First-principles data

[DFT (PBEsol)] Mn2Fe2Pd3 (Imm2), +4.5% shear strain between [100] and [010] (remark: doubtful): magnetic moment = 0.13 μB per atom